Calculated properties

optB88-vdW//rev-vdW-DF2 gives the reaction CoCp(CO)2(g) + 1/2 CH3CH(CH3)OH(g) → Co(s) + CpH(g) + 1/2 CH3C(CH3)O(g) + 2 CO(g) (remark: this method missed its lab check, putting depositions too far uphill) a reaction energy (electronic) of 2.02 eV, a ΔG_rxn (200 °C, each gas at 1 bar) of 0.39 eV, a ΔG_rxn (300 °C, each gas at 1 bar) of 0.09 eV and a ΔG_rxn (400 °C, each gas at 1 bar) of -0.21 eV.
rev-vdW-DF2 predicts that the reaction NiCp(NO)(g) + 5/2 N2H4(g) → Ni(s) + 5 HCN(g) + 5 H2(g) + NO(g) (remark: this method missed its lab check, putting depositions too far uphill) has a reaction energy (electronic) of 6.34 eV, a ΔG_rxn (200 °C, each gas at 1 bar) of -0.23 eV, a ΔG_rxn (300 °C, each gas at 1 bar) of -1.30 eV and a ΔG_rxn (400 °C, each gas at 1 bar) of -2.38 eV.